With DFT-PBEsol, we obtain for CdMgSi2As4 (#82) a stiffness matrix element C13 of 53.32 GPa, a stiffness matrix element C33 of 78.35 GPa, a stiffness matrix element C44 of 41.57 GPa, a Hill-averaged Poisson ratio of 0.302, a longitudinal sound velocity vl (polycrystalline) of 4.896 km s⁻¹ and a transverse wave speed cT in a polycrystalline solid of 2.609 km s⁻¹. With DFT-PBEsol, we obtain for YMgNS (#123) a stiffness matrix element C13 of 41.02 GPa, a stiffness matrix element C33 of 189.7 GPa, a stiffness matrix element C44 of 61.29 GPa, a Hill-averaged Poisson ratio of 0.213, a longitudinal sound velocity vl (polycrystalline) of 7.330 km s⁻¹ and a transverse wave speed cT in a polycrystalline solid of 4.428 km s⁻¹. Calculations on CdZn4S5 (R3m) with DFT-PBEsol yield a stiffness matrix element C13 of 46.50 GPa, a stiffness matrix element C33 of 139.7 GPa, a stiffness matrix element C44 of 24.53 GPa, a Hill-averaged Poisson ratio of 0.324, a longitudinal sound velocity vl (polycrystalline) of 5.074 km s⁻¹ and a transverse wave speed cT in a polycrystalline solid of 2.588 km s⁻¹. With DFT-PBEsol, we obtain for Al2Ga3P3As2 (#160) a stiffness matrix element C13 of 39.36 GPa, a stiffness matrix element C33 of 158.8 GPa, a stiffness matrix element C44 of 40.81 GPa, a Hill-averaged Poisson ratio of 0.255, a Vickers hardness (empirical model) of 6.996 GPa and a longitudinal sound velocity vl (polycrystalline) of 5.964 km s⁻¹. With DFT-PBEsol, we obtain for BeSr3N2O (#123) a stiffness matrix element C13 of 41.08 GPa, a stiffness matrix element C33 of 181.2 GPa, a stiffness matrix element C44 of 17.18 GPa, a Hill-averaged Poisson ratio of 0.306, a longitudinal sound velocity vl (polycrystalline) of 5.411 km s⁻¹ and a transverse wave speed cT in a polycrystalline solid of 2.862 km s⁻¹. Calculations on InV2 (#139) with DFT-HSE06 yield a stiffness matrix element C13 of 91.85 GPa, a stiffness matrix element C33 of 214.3 GPa, a stiffness matrix element C44 of 114.9 GPa, a Hill-averaged Poisson ratio of 0.234, a longitudinal sound velocity vl (polycrystalline) of 6.027 km s⁻¹ and a transverse wave speed cT in a polycrystalline solid of 3.550 km s⁻¹. With rVV10, we obtain for calcium thioaluminate (#166) a stiffness matrix element C13 of 18.89 GPa, a stiffness matrix element C33 of 54.58 GPa, a stiffness matrix element C44 of 13.44 GPa and a Hill-averaged Poisson ratio of 0.286. With DFT (LDA), we obtain for PtTa (#129) a stiffness matrix element C13 of 201.7 GPa, a stiffness matrix element C33 of 395.7 GPa, a stiffness matrix element C44 of 137.8 GPa and a Hill-averaged Poisson ratio of 0.349.